Calculated properties

Task: estimate the HSE result for Hf_Zr (site 2 of 2) in hexagonal Zr4AuC2As (space group P-6m2) (on 1 of 16 sublattice sites).
Answer: substitution energy E_sub 0.04 eV

Task: estimate the BEEF-vdW result for Na substituting for Si (site 2 of 3) in open-framework Si (Si24) (space group Cmcm) (1 in 36) (remark: doubtful: it includes the strain energy of another functional's geometry).
Answer: substitution energy E_sub 2.88 eV

Q: What does HSE give for Cu_Au in alpha-TiAu (on 1 of 16 sublattice sites)?
A: The substitution energy E_sub is 0.63 eV.

Task: estimate the GGA-PBEsol result for Cd_Sc in orthorhombic La2ScTaO7 (space group Imma) (on 1 of 4 sublattice sites).
Answer: substitution energy E_sub 7.99 eV